First-principles data

DFT-HSE06 run on S on Si's site near the interface of pseudomorphic Si0.75Ge0.25 on Si(001), distance from interface 1 into Si0.75Ge0.25 = 2.1 Å, 4 bonds to Si (remark: one site in one model; this method missed its lab check) finished: Franck–Condon (vertical) charge transition level, +2 → +1, above the Si0.75Ge0.25 valence band edge = 0.32 eV, reorganisation energy released in charge state +1 after vertical charge transition from +2 = 0.07 eV, Franck–Condon (vertical) charge transition level, +1 → +2, above the Si0.75Ge0.25 valence band edge = 0.02 eV, reorganisation energy released in charge state +2 after vertical charge transition from +1 = 0.23 eV, ΔQ (+2/+1) = 2.8 amu^½ Å